DFT results

Formula	Space group	Method	Result
Nb₃AtBr₇	P3m1	r2SCAN+rVV10	DOS effective mass md* of the conduction band 6.6 m₀; effective DOS Nc (T = 300 K) 4.2e+20 cm^-3; energy separation to the next conduction band of the same spin 0.14 eV; hole effective mass mh* 9.0 m₀; hole DOS effective mass 8.9 m₀; valence-band effective DOS at room temperature 6.7e+20 cm^-3
Ca₂Au₃Sb	Pmm2	r²SCAN	unscreened free-carrier plasma energy ħω_p 5.05 eV; smallest eigenvalue of the unscreened plasma frequency tensor 4.52 eV; lowest plasmon energy 2.10 eV; width Δ(ħω) of the transparency band above the plasmon 0.00 eV; plasmonic figure of merit −ε′/ε″ at 633 nm 0.01; solar absorptance at zero transmittance 45 %